Simulation summary

* tetragonal AuAlSe2 (space group P4_2/m, No. 84): r2SCAN+D3(BJ) (remark: doubtful: it includes the strain energy of another functional's geometry) formation energy -0.59 eV per atom
* orthorhombic oxygen (space group Cmme, No. 67): DD-r2SCANH computed band gap 2.63 eV
* wolframite-type nickel(II) molybdate, biaxially strained by -2% in the (010) plane: PBEsol (remark: not the ground state) lowest optical phonon at the zone centre (negative if imaginary) 118.8 cm⁻¹
* CsCl-type PdIn, -0.8% [110] uniaxial strain: LDA density of states within about 0.2 eV of the Fermi level 0.344 states/eV per atom, mean Fermi velocity 10.10 10⁵ m/s, energy relative to the unstrained cell 0.194 meV/atom, uniaxial stress, positive in tension -0.694 GPa
* trigonal RbCu3O2 (space group P-3m1, No. 164): r²SCAN computed smallest direct gap 1.685 eV
* rhombohedral NaLaIn2Cl6 (space group R3, No. 146): HSE06 electron effective mass 0.79 electron masses
* AuAgF6 (space group R-3): PBEsol (remark: doubtful) mean electronic relative permittivity 14.25, long-wavelength refractive index (mean over directions) 3.775
* monoclinic ordered SrGe2Sb1.5As0.5 (space group Cm, No. 8): PBEsol formation energy -0.33 eV per atom
* In2Al5As7 (space group I-4m2): AM05 computed smallest direct gap 1.089 eV
* rhombohedral CaMg2P2O8 (space group R-3, No. 148): PBEsol elastic constant C33 80.18 GPa, elastic constant C44 45.45 GPa, Poisson's ratio (Hill average) 0.258, longitudinal speed of sound in a polycrystal 6.679 km/s, transverse speed of sound in a polycrystal 3.815 km/s, elastic Debye temperature 574.2 K
* Ca3PbF8 (space group Pm-3m): HSE12 (remark: doubtful: it includes the strain energy of another functional's geometry) energy of mixing from CaF2 and PbF2 in the Fm-3m structure 19.02 meV/atom
* cubic HfVW2 (space group F-43m, No. 216): rSCAN formation energy 0.07 eV per atom
* orthorhombic Hf3NiN (space group Cmcm, No. 63): optPBE-vdW computed band gap 0.00 eV
* tetragonal ordered TiSi0.5Ge0.5O4 (space group I-4m2, No. 119): PBEsol hole mass (harmonic mean over directions) 2.015 m_e, shear modulus (Hill average) 90.20 GPa, Young's modulus (Hill average) 239.1 GPa, elastic constant C11 363.2 GPa, elastic constant C12 122.4 GPa
* tetragonal Y2ZrP3 (space group I4/mmm, No. 139), biaxially strained by +0.5% in the (001) plane: rev-vdW-DF2 density of states within about 0.2 eV of the Fermi level 0.268 states/eV per atom, energy relative to the unstrained cell 0.847 meV/atom, mean in-plane stress, positive in tension 1.362 GPa
* tetragonal ordered Mg0.5Zn0.5Se (space group P-4m2, No. 115), [100], [001] shear strain component = +0.75%: GW (G0W0@HSE06) computed smallest direct gap 3.573 eV